Nb<sub>2</sub>Hf<sub>2</sub>C<sub>3</sub> (space group C2/m)
functional: r2SCAN
total magnetic moment per atom: 0.00 Bohr magnetons per atom

SnV<sub>6</sub>La<sub>12</sub> (space group R-3)
functional: r2SCAN
total magnetic moment per atom: 0.00 Bohr magnetons per atom